clean (111) surface of rhodium, surface Rh atom (bonded to H and 9 Rh; level with the adsorbate-free surface's top heavy atom; one of 2 alike) beside reacted BuSH (split into C4H9S (on Rh) and H (on Rh)), coverage 1.01 per nm²; RPBE ΔSCF on r2SCAN+rVV10 geometries (remark: its lab check passed, but had no case like this; other products may be lower); Rh 3d5/2 binding energy (referenced to the Fermi level, calibrated to one measured line) 306.80 eV; XPS chemical shift of Rh 3d5/2 from the substrate component -0.42 eV